DFT results

## HF-modified α-MoO3(010) (7.0 molecules/nm² adsorbed on the bare surface), 1.29 nm² surface cell
r2SCAN+rVV10 results
remark: a rebuilt layer, which a real surface needn't reach; from a provisional projection; the slab may be too thin
avg. ICOHP (O–Mo back bonds, intact), before modification, surface O binding 1 added H: -5.21 eV
post-modification mean ICOHP of surviving back bonds to Mo at surface O bonded to 1 added H: -5.04 eV